Computed values

Pt(CH₃)* on Si-terminated PtSi(011) (setting with b < a < c) by rev-vdW-DF2 → nearest surface Si distance from adsorbate Pt 2.30 Å, shortest adsorbate-surface Pt-Pt bond length 2.88 Å, Pt–C bond distance in the adsorbate 2.05 Å, C–H bond distance in the adsorbate 1.10 Å